SrCaMgSi2O7 (space group P21) by r2SCAN => CBM effective mass 0.48 m0
trigonal V2BiCs3O8 (space group P-3m1) by r2SCAN shifted to the HSE06 gap => ordinary-ray index of refraction at a wavelength of 589 nm 2.02, real part of the refractive index for E ∥ c at 589 nm 2.01
Mg8PtCu2 (space group C2/m) by r2SCAN => calculated band gap 0.00 eV
monoclinic InBiBr6 (space group C2) by r2SCAN shifted to the HSE06 gap + SOC => absorption threshold for vertical transitions at α = 1 μm⁻¹ 3.27 eV, calculated absorption onset relative to the band gap 0.28 eV, absorption threshold for vertical transitions at α = 10 μm⁻¹ 3.29 eV, coefficient of direct absorption for 589 nm light 0.00 per μm, ideal solar cell efficiency for a 0.5 μm thick absorber with direct absorption only 2.2 %
tetragonal AuRuSc2C (space group P4/mmm) by r2SCAN => mean Bader charge on scandium atoms 1.69 e, mean Bader charge on ruthenium atoms -0.18 e, mean Bader charge on gold atoms -1.57 e, mean Bader charge on carbon atoms -1.64 e
Y2Zr2O7 (space group C2/m) by r2SCAN => Y 4d orbital occupancy per atom 1.1, occupied Y 4d band centre relative to the VBM -1.97 eV, Zr 4d orbital occupancy per atom 1.8, occupied Zr 4d band centre relative to the VBM -2.22 eV, O 2p orbital occupancy per atom 4.9, occupied O 2p band centre relative to the VBM -1.41 eV
tetragonal CrGeWO6 (space group P42nm) by r2SCAN+U => CBM effective mass 3.90 m0
LuBiO3 (space group R3c) by r2SCAN => Bi 6p orbital occupancy per atom 1.4, occupied Bi 6p band centre relative to the VBM -3.36 eV, O 2p orbital occupancy per atom 5.0, occupied O 2p band centre relative to the VBM -2.18 eV